DFT results

HSE06 run on arsenic moving along Si(III)–O–Si(IV) over the 119° Si–O–Si bridge (no. 4) in glassy SiO2 with an oxygen vacancy and a total charge of +1 finished: energy change in the hop = 0.430 eV
r²SCAN (CP2K, on a learned potential's structure, mesh ang: 28, transmission mesh ang: 130) run on Ru (20-21) grain boundary with O at interstitial site 1 finished: specific resistance = 0.801 fΩ m²
r²SCAN run on Ga-on-Ge substitutional defect in the amorphous Ti0.50(Si,Ge)0.50 overlayer on Si0.5Ge0.5 (contact sample 3, site 13, neighbouring atoms: 8 Ti and 1 Si) finished: volume added by the dopant = 0.391 Å³, energy left once the dopant is taken out = 0.00083 eV, volume change left once the dopant is taken out, in size = 0.083 Å³
HSE06 with spin–orbit coupling run on a-Ti0.50Si0.50/Si contact with Si-site Sn in the film (wide sample #6, site #10, neighbors 5 × Ti, 3 × Si) finished: segregation energy from the bulk = 0.39 eV, shift of the electron barrier = 0.004 eV